Simulation summary

Formula & Space group & System & Method & Volume per atom [Å³ per atom] \\
\hline
SrRhGe$_{3}$ & #107 & at 5 GPa & HSE & 19.0 \\